DFT results

We ran PET-OMat-S (machine-learned potential) on Sr2MgB2O6 [C2/m] and found that its mean lattice thermal conductivity at 300 K is 2.233 W/(m K) and its mean lattice thermal conductivity at 300 K with a single isotope of each element is 2.273 W/(m K).